## polar orthorhombic ZrO2 (space group Pca2_1) with 3.12% of the cations replaced by Al and 1.56% of the anions replaced by Cl, relaxed lattice parameters and positions (zero stress), one Zr31AlO63Cl SQS, no configurational averaging
r2SCAN+rVV10 results
effective coordination number of Cl: 2.6
mean bond length of Cl: 2.395 Å